Formula & System & Functional & Remark & Thermodynamically stable charge state across the entire band gap of Ge [e] \\
\hline
near-interfacial oxygen vacancy in the GeO2/Ge(111) system & a-GeO2 side, 3.6 Å from interface 1, site with 2 Ge nearest neighbors & TASK & one site in one model; shallow levels aren't counted & 0.00 \\